In-Ga-Zn oxide (amorphous, 2:3:1 metal atomic ratio), O atom (neighbours Ga at 1.94 Å (which has 4 O), Zn at 2.05 Å (4 O), In at 2.20 Å (6 O), In at 2.22 Å (5 O); 2.48 Å from the defect) at an O vacancy holding one H (charge -1; as H on metal; the missing O was bonded to 1 In and 2 Ga; nearest metals In at 1.8 Å, Ga at 1.8 Å, Ga at 2.4 Å, Zn at 2.8 Å and In at 2.9 Å)
functional: r²SCAN
remark: such values missed their lab check; a learned potential made the glass; metals trap two of the electrons, and in HSE06 such forms are almost never as stable as charge +1
nuclear quadrupole coupling constant C_Q of ¹⁷O: 2.52 MHz
asymmetry parameter of the nuclear quadrupole interaction: 0.27

In-Ga-O in the amorphous phase (In:Ga at. ratio 1:5), O atom (of a hydroxyl; neighbours Ga at 1.84 Å (which has 4 O), In at 2.10 Å (6 O); H at 0.987 Å; 0.99 Å from the defect) at interstitial H (charge -1; as a hydroxyl; nearest metals Ga at 2.2 Å, In at 2.6 Å, Ga at 2.8 Å, Ga at 2.8 Å and Ga at 3.1 Å)
functional: HSE06 on r2SCAN geometries
remark: such values missed their lab check; a learned potential made the glass; metals trap two of the electrons, and in HSE06 such forms are almost never as stable as charge +1; includes a lasting rearrangement of the glass
nuclear quadrupole coupling constant C_Q of ¹⁷O: 5.81 MHz
asymmetry parameter of the nuclear quadrupole interaction: 0.67

Ga-Zn-O in the amorphous phase (Ga:Zn at. ratio 1:5), O atom (bonded to 1 Ga and 3 Zn at 1.86 to 2.14 Å), defect-free, melt-quenched sample 6
functional: r²SCAN
remark: such values missed their lab check; a learned potential made the glass
nuclear quadrupole coupling constant C_Q of ¹⁷O: -1.58 MHz
asymmetry parameter of the nuclear quadrupole interaction: 0.08

Ga-Zn-O in the amorphous phase (Ga:Zn at. ratio 5:1), O atom (bonded to 3 Ga; 2.52 Å from the defect) at an O vacancy (charge +2; the missing O was bonded to 3 Ga; nearest metals Ga at 2.0 Å, Ga at 2.1 Å, Ga at 2.7 Å, Ga at 2.9 Å and Ga at 3.3 Å)
functional: HSE06 on r2SCAN geometries
remark: such values missed their lab check; a learned potential made the glass; includes a lasting rearrangement of the glass
nuclear quadrupole coupling constant C_Q of ¹⁷O: 5.51 MHz

In-Zn-O in the amorphous phase (In:Zn at. ratio 2:1), O atom (bonded to 4 In; 2.42 Å from the defect) at interstitial H (charge -1; as H on metal; nearest metals In at 1.8 Å, In at 2.1 Å, In at 2.4 Å, Zn at 3.0 Å and Zn at 3.1 Å)
functional: HSE06 on r2SCAN geometries
remark: such values missed their lab check; a learned potential made the glass; usually not the lowest form at this charge
nuclear quadrupole coupling constant C_Q of ¹⁷O: 2.62 MHz

In-Ga-O in the amorphous phase (In:Ga at. ratio 3:1), O atom (bonded to 2 In and 2 Ga; 2.84 Å from the defect) at interstitial H (charge -1; as H on metal; nearest metals Ga at 1.6 Å, Ga at 2.9 Å, In at 2.9 Å, In at 3.0 Å and Ga at 3.2 Å)
functional: r²SCAN
remark: such values missed their lab check; a learned potential made the glass; usually not the lowest form at this charge
nuclear quadrupole coupling constant C_Q of ¹⁷O: -2.94 MHz
asymmetry parameter of the nuclear quadrupole interaction: 0.87

In-Ga-Zn oxide (amorphous, 1:4:1 metal atomic ratio), O atom (bonded to 3 Ga; 2.83 Å from the defect) at interstitial H (charge -1; as H on metal; nearest metals Ga at 1.6 Å, Ga at 2.1 Å, In at 3.1 Å, Ga at 3.3 Å and Ga at 3.4 Å)
functional: LAK on r2SCAN geometries
remark: such values missed their lab check; a learned potential made the glass; usually not the lowest form at this charge; includes a lasting rearrangement of the glass
nuclear quadrupole coupling constant C_Q of ¹⁷O: 4.54 MHz

Ga-Zn-O in the amorphous phase (Ga:Zn at. ratio 2:1), O atom (bonded to 2 Ga and 1 Zn; 2.64 Å from the defect) at an O vacancy (charge +2; the missing O was bonded to 2 Ga and 1 Zn; nearest metals Zn at 2.4 Å, Ga at 2.5 Å, Ga at 2.8 Å, Ga at 2.9 Å and Zn at 3.3 Å)
functional: LAK on r2SCAN geometries
remark: such values missed their lab check; a learned potential made the glass; the sign means little, as η is near 1
nuclear quadrupole coupling constant C_Q of ¹⁷O: 4.38 MHz

In-Ga-O in the amorphous phase (In:Ga at. ratio 2:1), O atom (bonded to 2 In and 1 Ga; 2.70 Å from the defect) at an O vacancy (charge 0; the missing O was bonded to 3 In; nearest metals In at 1.7 Å, In at 2.0 Å, In at 2.2 Å, In at 3.2 Å and In at 3.3 Å)
functional: r²SCAN
remark: such values missed their lab check; a learned potential made the glass
nuclear quadrupole coupling constant C_Q of ¹⁷O: 5.55 MHz
asymmetry parameter of the nuclear quadrupole interaction: 0.21

amorphous In-Ga-Zn oxide (In:Ga:Zn = 1:1:2), O atom (bonded to 3 In; 2.72 Å from the defect) at interstitial H (charge -1; as H on metal; nearest metals Zn at 1.7 Å, Zn at 1.8 Å, Zn at 2.8 Å, Zn at 3.0 Å and In at 3.0 Å)
functional: r²SCAN
remark: such values missed their lab check; a learned potential made the glass; usually not the lowest form at this charge
nuclear quadrupole coupling constant C_Q of ¹⁷O: 4.90 MHz
asymmetry parameter of the nuclear quadrupole interaction: 0.35

amorphous In-Ga-Zn oxide (In:Ga:Zn = 1:2:1), O atom (bonded to 1 In, 2 Ga and 1 Zn; 2.98 Å from the defect) at interstitial H (charge -1; as H on metal; nearest metals Ga at 1.5 Å, Ga at 2.6 Å, Ga at 2.8 Å, Ga at 3.4 Å and Zn at 3.4 Å)
functional: LAK on r2SCAN geometries
remark: such values missed their lab check; a learned potential made the glass; usually not the lowest form at this charge; includes a lasting rearrangement of the glass; the sign means little, as η is near 1
nuclear quadrupole coupling constant C_Q of ¹⁷O: 2.34 MHz

In-Ga-O in the amorphous phase (In:Ga at. ratio 1:1), O atom (bonded to 1 In and 2 Ga; 2.96 Å from the defect) at an O vacancy with one H 2.5 Å away (charge -1; as H on metal; the missing O was bonded to 3 In; the metals nearest to the vacant site are In at 1.6 Å, In at 1.9 Å, In at 2.2 Å, Ga at 3.2 Å and In at 3.5 Å)
functional: r²SCAN
remark: such values missed their lab check; a learned potential made the glass; metals trap two of the electrons, and in HSE06 such forms are almost never as stable as charge +1
nuclear quadrupole coupling constant C_Q of ¹⁷O: 4.95 MHz
asymmetry parameter of the nuclear quadrupole interaction: 0.24

amorphous In-Ga-Zn oxide (In:Ga:Zn = 2:1:3), O atom (bonded to 1 In, 1 Ga and 2 Zn at 1.93 to 2.30 Å), defect-free, quenched sample 5
functional: r²SCAN
remark: such values missed their lab check; a learned potential made the glass
nuclear quadrupole coupling constant C_Q of ¹⁷O: -1.95 MHz
asymmetry parameter of the nuclear quadrupole interaction: 0.76

In-Ga-Zn oxide (amorphous, 5:1:3 metal atomic ratio), O atom (bonded to 1 Ga and 3 Zn; 3.20 Å from the defect) at an O vacancy (charge 0; the missing O was bonded to 3 In and 1 Zn; nearest metals Zn at 1.7 Å, In at 2.0 Å, In at 2.2 Å, In at 2.8 Å and Zn at 3.0 Å)
functional: HSE06 on r2SCAN geometries
remark: such values missed their lab check; a learned potential made the glass; it may ionize in a larger cell
nuclear quadrupole coupling constant C_Q of ¹⁷O: -2.09 MHz

amorphous In-Zn oxide (In:Zn = 5:1), O atom (bonded to 4 In; 2.85 Å from the defect) at interstitial H (charge +1; as a hydroxyl; nearest metals In at 2.6 Å, In at 2.6 Å, In at 2.6 Å, In at 2.8 Å and Zn at 2.8 Å)
functional: HSE06 on r2SCAN geometries
remark: such values missed their lab check; a learned potential made the glass; includes a lasting rearrangement of the glass
nuclear quadrupole coupling constant C_Q of ¹⁷O: -2.64 MHz

In-Ga-Zn oxide (amorphous, 1:3:6 metal atomic ratio), O atom (bonded to 1 In, 1 Ga and 1 Zn; 2.98 Å from the defect) at an O vacancy holding one H (charge +1; as H on metal; the missing O was bonded to 1 Ga and 3 Zn; nearest metals Ga at 1.7 Å, Zn at 2.0 Å, Zn at 2.1 Å, Zn at 2.6 Å and Zn at 3.4 Å)
functional: HSE06 on r2SCAN geometries
remark: such values missed their lab check; a learned potential made the glass
nuclear quadrupole coupling constant C_Q of ¹⁷O: 5.07 MHz

Ga-Zn-O in the amorphous phase (Ga:Zn at. ratio 1:2), O atom (bonded to 1 Ga and 3 Zn; to 1 Ga and 2 Zn without the defect; 3.55 Å from the defect) at an O vacancy (charge +2; the missing O was bonded to 1 Ga and 2 Zn; nearest metals Zn at 1.9 Å, Ga at 2.2 Å, Zn at 2.6 Å, Ga at 3.2 Å and Ga at 3.9 Å)
functional: HSE06 on r2SCAN geometries
remark: such values missed their lab check; a learned potential made the glass; includes a lasting rearrangement of the glass
nuclear quadrupole coupling constant C_Q of ¹⁷O: 3.22 MHz

In-Ga-O in the amorphous phase (In:Ga at. ratio 1:2), O atom (bonded to 1 In and 2 Ga at 1.83 to 2.11 Å) (the lower in coupling of 2 such), defect-free, melt-quenched sample 7
functional: r²SCAN
remark: such values missed their lab check; a learned potential made the glass
nuclear quadrupole coupling constant C_Q of ¹⁷O: 4.76 MHz
asymmetry parameter of the nuclear quadrupole interaction: 0.38

amorphous Ga-Zn oxide (Ga:Zn = 1:1), O atom (bonded to 1 Ga and 2 Zn; 2.84 Å from the defect) at an O vacancy holding one H (charge +1; as H on metal; the missing O was bonded to 1 Ga and 3 Zn; nearest metals Zn at 2.0 Å, Zn at 2.0 Å, Ga at 2.1 Å, Zn at 2.1 Å and Ga at 3.2 Å)
functional: LAK on r2SCAN geometries
remark: such values missed their lab check; a learned potential made the glass
nuclear quadrupole coupling constant C_Q of ¹⁷O: 3.91 MHz

amorphous In-Zn oxide (In:Zn = 1:3), O atom (bonded to 1 In and 3 Zn; 2.56 Å from the defect) at an O vacancy with one H 2.2 Å away (charge -1; as H on metal; the missing O was bonded to 1 In and 3 Zn; the metals nearest to the vacant site are Zn at 1.6 Å, In at 1.9 Å, Zn at 2.1 Å, Zn at 2.2 Å and Zn at 3.2 Å)
functional: LAK on r2SCAN geometries
remark: such values missed their lab check; a learned potential made the glass; the structure isn't a minimum in HSE06; it may ionize in a larger cell; metals trap two of the electrons, and in HSE06 such forms are almost never as stable as charge +1; the sign means little, as η is near 1
nuclear quadrupole coupling constant C_Q of ¹⁷O: 1.76 MHz

InGaZnO4 (amorphous), O atom (neighbours Ga at 1.91 Å (which has 3 O), Zn at 1.97 Å (4 O), In at 2.20 Å (6 O), Zn at 2.24 Å (5 O); 2.88 Å from the defect) at an O vacancy holding one H (charge -1; as H on metal; the missing O was bonded to 1 In, 1 Ga and 1 Zn; nearest metals Zn at 1.7 Å, In at 1.9 Å, Ga at 2.3 Å, Ga at 2.6 Å and Ga at 3.1 Å)
functional: r²SCAN
remark: such values missed their lab check; a learned potential made the glass; it may ionize in a larger cell; metals trap two of the electrons, and in HSE06 such forms are almost never as stable as charge +1
nuclear quadrupole coupling constant C_Q of ¹⁷O: -1.50 MHz
asymmetry parameter of the nuclear quadrupole interaction: 0.81

amorphous In-Ga-Zn oxide (In:Ga:Zn = 1:1:4), O atom (bonded to 2 In, 1 Ga and 1 Zn; 3.93 Å from the defect) at an O vacancy holding one H (charge -1; as H on metal; the missing O was bonded to 1 In and 2 Zn; nearest metals Zn at 1.6 Å, Zn at 1.8 Å, In at 1.8 Å, Zn at 2.8 Å and In at 2.9 Å)
functional: r²SCAN
remark: such values missed their lab check; a learned potential made the glass; metals trap two of the electrons, and in HSE06 such forms are almost never as stable as charge +1
nuclear quadrupole coupling constant C_Q of ¹⁷O: -2.41 MHz
asymmetry parameter of the nuclear quadrupole interaction: 0.53

In-Ga-Zn oxide (amorphous, 10:1:1 metal atomic ratio), O atom (bonded to 3 In; 3.72 Å from the defect) at an O vacancy holding one H (charge -1; as H on metal; the missing O was bonded to 4 In; nearest metals In at 2.0 Å, In at 2.0 Å, In at 2.5 Å, In at 2.5 Å and Zn at 3.4 Å)
functional: LAK on r2SCAN geometries
remark: such values missed their lab check; a learned potential made the glass; it may ionize in a larger cell; metals trap two of the electrons, and in HSE06 such forms are almost never as stable as charge +1
nuclear quadrupole coupling constant C_Q of ¹⁷O: 4.39 MHz

In-Zn-O in the amorphous phase (In:Zn at. ratio 1:5), O atom (bonded to 1 In and 3 Zn at 1.99 to 2.12 Å), defect-free, melt-quenched sample 6
functional: r²SCAN
remark: such values missed their lab check; a learned potential made the glass
nuclear quadrupole coupling constant C_Q of ¹⁷O: -3.05 MHz
asymmetry parameter of the nuclear quadrupole interaction: 0.77

In-Ga-Zn oxide (amorphous, 2:1:2 metal atomic ratio), O atom (bonded to 2 In and 1 Zn; to 2 In and 2 Zn without the defect; 3.80 Å from the defect) at interstitial H (charge +1; as a hydroxyl; nearest metals Zn at 2.5 Å, Zn at 2.6 Å, In at 2.8 Å, In at 2.8 Å and In at 3.2 Å)
functional: r²SCAN
remark: such values missed their lab check; a learned potential made the glass; includes a lasting rearrangement of the glass; the sign means little, as η is near 1
nuclear quadrupole coupling constant C_Q of ¹⁷O: 3.23 MHz
asymmetry parameter of the nuclear quadrupole interaction: 0.90

In-Zn-O in the amorphous phase (In:Zn at. ratio 1:2), O atom (bonded to 2 In and 2 Zn at 1.96 to 2.23 Å), defect-free, melt-quenched sample 5
functional: r²SCAN
remark: such values missed their lab check; a learned potential made the glass
nuclear quadrupole coupling constant C_Q of ¹⁷O: 2.82 MHz
asymmetry parameter of the nuclear quadrupole interaction: 0.62

In2O3 (amorphous), O atom (bonded to 3 In at 2.03 to 2.09 Å), defect-free, melt-quenched sample 5
functional: r²SCAN
remark: such values missed their lab check; a learned potential made the glass
nuclear quadrupole coupling constant C_Q of ¹⁷O: 4.57 MHz
asymmetry parameter of the nuclear quadrupole interaction: 0.33

In-Ga-Zn oxide (amorphous, 2:1:1 metal atomic ratio), O atom (bonded to 2 In, 1 Ga and 1 Zn; 2.37 Å from the defect) at an O vacancy holding one H (charge -1; as H on metal; the missing O was bonded to 3 In and 1 Zn; nearest metals Zn at 1.7 Å, In at 1.9 Å, In at 2.0 Å, In at 2.4 Å and Ga at 3.7 Å)
functional: r²SCAN
remark: such values missed their lab check; a learned potential made the glass; it may ionize in a larger cell; metals trap two of the electrons, and in HSE06 such forms are almost never as stable as charge +1; the sign means little, as η is near 1
nuclear quadrupole coupling constant C_Q of ¹⁷O: 3.28 MHz
asymmetry parameter of the nuclear quadrupole interaction: 0.96

In-Ga-Zn oxide (amorphous, 5:1:6 metal atomic ratio), O atom (bonded to 3 In; 2.71 Å from the defect) at an O vacancy holding one H (charge +1; as H on metal; the missing O was bonded to 3 In; nearest metals In at 2.1 Å, In at 2.3 Å, In at 2.5 Å, Zn at 3.4 Å and In at 3.5 Å)
functional: HSE06 on r2SCAN geometries
remark: such values missed their lab check; a learned potential made the glass
nuclear quadrupole coupling constant C_Q of ¹⁷O: 3.18 MHz